Simulation summary

* otherwise H-covered Si(001)-2×1, band of the symmetric Si-H stretch of SiH3 bonded to Si (one mode per cell) at the reacting site after the step Si2H6(g) → Si2H5* + H* (at the two atoms of one dimer (bare Si and bare Ge)), 2.4 nm² cell: PBEsol (remark: not checked against measurements; the product may have lower forms) surface-normal component of the infrared intensity per cell 1.2 km/mol
* α-cristobalite SiO2(101) with 4.9 NH2 per nm², band of the symmetric N-H stretch of NH2 bonded to Si (4 modes per cell) at the reacting site after the step N-H* + HfCl4 → N-HfCl3* + HCl, 1.6 nm² cell: PBEsol (remark: not checked against measurements; one of several forms of this termination; the product may have lower forms) surface-normal component of the infrared intensity per cell 18 km/mol